Computed values

Within rev-vdW-DF2 on r2SCAN+rVV10 geometries, Ru adatom on a free-standing 1T-PtSe₂ monolayer with a nearest-neighbour Se divacancy across the layer, one vacancy in the top and one in the bottom face (remark: the same calculation in r2SCAN+rVV10 missed its lab check; a lower state that displaces an atom of the sheet isn't counted) is found to have a binding strength at the deepest site, measured from the isolated atom (positive if bound) of 5.08 eV and a most favorable site energy, adatom on the perfect sheet as reference of -1.57 eV.

one K atom on unsupported monolayer h-BN with a hole formed by removing one N and its three neighbours, its 6 rim atoms replaced with O was studied in HSE06+rVV10 on r2SCAN+rVV10 geometries (remark: the same calculation in r2SCAN+rVV10 missed its lab check), where its binding strength at the deepest site, measured from the isolated atom (positive if bound) equals 0.97 eV, its relative energy of the permeation transition state (reference: isolated atom) equals -0.82 eV, its most favorable site energy, adatom on the perfect sheet as reference equals -0.78 eV and its energy of the penetration transition state referenced to the adatom on the pristine sheet equals -0.63 eV.

Within PBEsol on rescaled r2SCAN geometries, the substitutional S-S pair on Cu sites in Cu [Fm-3m, No. 225] (108-site supercell, pair separation 4.45 Å, lattice-site separation 4.37 Å, 2 common host neighbors) (remark: the same calculation in r2SCAN missed its lab check on indium's pairs in Cu and Ag; the interaction reaches far, so further shells and periodic images may matter) is found to have a binding energy Eb (positive values indicate an attractive interaction) of -0.061 eV.

Within rev-vdW-DF2 on r2SCAN+rVV10 geometries, single Cr atom on a freestanding 1L graphene sheet with no defects (remark: the same calculation in r2SCAN+rVV10 missed its lab check) is found to have a binding strength at the deepest site, measured from the isolated atom (positive if bound) of 0.41 eV and a relative energy of the permeation transition state (reference: isolated atom) of 6.73 eV.

W single atom on pristine 1H-phase WS₂ monolayer, free-standing was studied in r2SCAN+rVV10 (remark: this method missed its lab check; a lower state that displaces an atom of the sheet isn't counted), where its binding strength at the deepest site, measured from the isolated atom (positive if bound) equals 1.64 eV and its E_f at the lowest-energy site (μ_W = bulk W) equals 6.72 eV.

Within rev-vdW-DF2, Li single atom on pristine 1H-phase NbS₂ monolayer, free-standing (remark: the same calculation in r2SCAN+rVV10 missed its lab check) is found to have a binding strength at the deepest site, measured from the isolated atom (positive if bound) of 3.76 eV, a relative energy of the permeation transition state (reference: isolated atom) of 0.46 eV, an E_f at the lowest-energy site (μ_Li = bulk Li) of -2.20 eV and a transition-state energy for passing through the sheet, relative to bulk Li of 2.02 eV.

The pair of off-center substitutional F atoms on Al sites in Al [Fm-3m, No. 225] (108-site supercell, 2.28 Å apart, on lattice sites 4.88 Å apart, sharing 2 host neighbours, each F beside 3 Al) was studied in r²SCAN (remark: this method missed its lab check on indium's pairs in Cu and Ag; may include binding to the vacancy beside F; the interaction reaches far, so further shells and periodic images may matter), where its binding energy Eb (positive values indicate an attractive interaction) equals 0.383 eV.

Within r²SCAN, interstitial C paired with interstitial N in Al₂Cu [I4/mcm, No. 140] (θ phase, 96-atom host supercell, pair separation 2.78 Å, 2 common host neighbors, C coordinated by 4 Al and N by 4 Al) (remark: not checked against measurements) is found to have a binding energy Eb (positive values indicate an attractive interaction) of -0.634 eV.

single Ca atom on freestanding pristine monolayer SnS₂ in the 1T phase was studied in r2SCAN+rVV10 (remark: this method missed its lab check), where its binding strength at the deepest site, measured from the isolated atom (positive if bound) equals 5.13 eV, its relative energy of the permeation transition state (reference: isolated atom) equals -1.98 eV, its E_f at the lowest-energy site (μ_Ca = bulk Ca) equals -2.89 eV and its transition-state energy for passing through the sheet, relative to bulk Ca equals 0.25 eV.

Within r2SCAN+rVV10, single K atom on freestanding 1H-WS₂ monolayer with an S divacancy formed by removing the top and bottom S atoms of one column (remark: this method missed its lab check) is found to have a binding strength at the deepest site, measured from the isolated atom (positive if bound) of 2.64 eV, a relative energy of the permeation transition state (reference: isolated atom) of 6.59 eV, an E_f at the lowest-energy site (μ_K = bulk K) of -1.72 eV, a transition-state energy for passing through the sheet, relative to bulk K of 7.51 eV, a most favorable site energy, adatom on the perfect sheet as reference of -1.16 eV and an energy of the penetration transition state referenced to the adatom on the pristine sheet of 8.07 eV.

Within r2SCAN+rVV10, one Mo atom on unsupported monolayer h-BN with a hole formed by removing one N and its three neighbours, its 6 rim atoms replaced with O (remark: this method missed its lab check) is found to have a binding strength at the deepest site, measured from the isolated atom (positive if bound) of 0.42 eV, an E_f at the lowest-energy site (μ_Mo = bulk Mo) of 5.58 eV and a most favorable site energy, adatom on the perfect sheet as reference of -0.17 eV.

Within rev-vdW-DF2 on r2SCAN+rVV10 geometries, one Cs atom on a free-standing h-BN sheet, one layer thick, with a 21.8° grain boundary built from 5-7 dislocation cores with B-B bonds (remark: the same calculation in r2SCAN+rVV10 missed its lab check) is found to have a binding strength at the deepest site, measured from the isolated atom (positive if bound) of 0.69 eV, a relative energy of the permeation transition state (reference: isolated atom) of 8.89 eV, a most favorable site energy, adatom on the perfect sheet as reference of -0.39 eV and an energy of the penetration transition state referenced to the adatom on the pristine sheet of 9.19 eV.

one Cd atom on a free-standing graphene membrane with a N-substituted one-ring nanopore (6 C atoms missing, 6 rim atoms replaced by N) was studied in r2SCAN+rVV10 (remark: this method missed its lab check), where its binding strength at the deepest site, measured from the isolated atom (positive if bound) equals 1.87 eV, its E_f at the lowest-energy site (μ_Cd = bulk Cd) equals -0.54 eV and its most favorable site energy, adatom on the perfect sheet as reference equals -1.69 eV.

one Pb atom on free-standing graphene with a divacancy whose 4 rim atoms each carry one H was studied in rev-vdW-DF2 on r2SCAN+rVV10 geometries (remark: the same calculation in r2SCAN+rVV10 missed its lab check), where its binding strength at the deepest site, measured from the isolated atom (positive if bound) equals 1.07 eV, its relative energy of the permeation transition state (reference: isolated atom) equals 2.72 eV, its most favorable site energy, adatom on the perfect sheet as reference equals -0.60 eV and its energy of the penetration transition state referenced to the adatom on the pristine sheet equals 3.19 eV.

Within r2SCAN+rVV10, one Bi atom on free-standing monolayer 1H-MoS2 with one S vacancy in the upper face (remark: this method missed its lab check) is found to have a binding strength at the deepest site, measured from the isolated atom (positive if bound) of 2.92 eV, a relative energy of the permeation transition state (reference: isolated atom) of 5.52 eV, an E_f at the lowest-energy site (μ_Bi = bulk Bi) of -0.37 eV, a transition-state energy for passing through the sheet, relative to bulk Bi of 8.07 eV, a most favorable site energy, adatom on the perfect sheet as reference of -2.59 eV and an energy of the penetration transition state referenced to the adatom on the pristine sheet of 5.85 eV.

single Ta atom on freestanding 1H-TaS₂ monolayer with an S divacancy formed by removing the top and bottom S atoms of one column was studied in RPBE on rev-vdW-DF2 geometries (remark: the same calculation in r2SCAN+rVV10 missed its lab check), where its binding strength at the deepest site, measured from the isolated atom (positive if bound) equals 6.55 eV, its relative energy of the permeation transition state (reference: isolated atom) equals -4.45 eV, its most favorable site energy, adatom on the perfect sheet as reference equals -0.16 eV and its energy of the penetration transition state referenced to the adatom on the pristine sheet equals 1.93 eV.